Calculated properties

intergranular diffusion of Pt along the Σ9 (221)[1$\bar{1}$0] symmetric tilt boundary in fcc Cu
functional: RPBE
remark: the same calculation in r2SCAN missed its lab check
activation energy including any defect formation (along [1-10]): 0.93 eV
activation energy including any defect formation (along [11-4]): 0.93 eV